First-principles data

At the DFT (r2SCAN) level, the Bi_Si–C_Si complex in diamond cubic Si in Fd3̄m (trigonal C_3v center, charge q = 0) shows an average C–Si bond length (3 bonds of the defect C, 64-site supercell, single k-point) of 1.944 angstrom and a net integrated spin magnetization of 1 μ_B.
At the HSE06 at r²SCAN's lattice level, C on O's site next to interstitial Cu in α-quartz SiO2 in P3221 (charge -1, C1 symmetry) shows a mean separation of the defect's carbon atom from 3 neighbouring silicon atoms of 1.745 angstrom.
According to DFT (r2SCAN), C_N in beta-Si₃N₄ in P6₃/m (C_3h geometry, charge q = 0) has a mean separation of the defect's carbon atom from 3 neighbouring silicon atoms of 1.809 angstrom and a net integrated spin magnetization of 1 μ_B.
According to RPBE at r²SCAN's lattice, the C_N–V_O complex in sinoite (Si₂N₂O) (C1 geometry, q = 0) has a mean separation of the defect's carbon atom from 3 neighbouring silicon atoms of 1.831 angstrom.